Task: estimate the DFT (r2SCAN) result for SrPd₉Ga₂ in I4₁/amd.
Answer: field gradient Vzz (Sr) -0.24 ×10²¹ V/m², field gradient's asymmetry (Sr) 0.00, quadrupole coupling size (Sr) 1.75 MHz, highest NQR line (Sr) 0.291 MHz, field gradient Vzz (Ga) 5.22 ×10²¹ V/m² and field gradient's asymmetry (Ga) 0.11

Task: estimate the r2SCAN+rVV10 result for Sr₂BiInTe₅ in Cmc2₁.
Answer: volume 34.5 Å³/atom

Task: estimate the r2SCAN+rVV10 result for HgZn2Se3 in Cc.
Answer: gap slope with pressure 48.6 meV/GPa, calculated gap slope with log volume -3.05 eV, calculated least direct gap slope with log volume -3.05 eV and hydrostatic bulk modulus 62.6 GPa

Q: What does r2SCAN+rVV10 give for NiBi3 in P21/m?
A: The plasma frequency is 5.19 eV, the rms Fermi velocity is 7.86 ×10⁵ m/s, the resistivity times mean free path is 15.2 ×10⁻¹⁶ Ω m², the lowest plasma frequency is 3.56 eV, the highest plasma frequency is 6.59 eV and the resistivity times mean free path along best axis is 9.56 ×10⁻¹⁶ Ω m².

Task: estimate the DFT (r2SCAN) result for CuMn₂Se₂S₂ in F4̄3m.
Answer: formation energy -0.71 eV/atom

Task: estimate the r2SCAN+rVV10 result for C14H14Cl2N2OZn in P-1.
Answer: electrons per atom (filled shells, C 2p) 2.8, band centre from the valence band top (filled shells, C 2p) -5.09 eV, electrons per atom (filled shells, O 2p) 4.1, band centre from the valence band top (filled shells, O 2p) -4.93 eV, electrons per atom (filled shells, Cl 3p) 5.7 and band centre from the valence band top (filled shells, Cl 3p) -1.71 eV

Q: What does hybrid DFT (HSE06) give for Cs₂ZnGeTe₄ in I4̄2m?
A: The calculated least direct gap is 1.86 eV, the calculated band gap with spin-orbit coupling is 1.06 eV and the calculated least direct gap with spin-orbit coupling is 1.84 eV.

Task: estimate the DFT (r2SCAN) result for Pr₂PuN₄ in Pbam.
Answer: nearest neighbours (Pu–N) 1.97 Å and nearest neighbours (Pr–N) 2.46 Å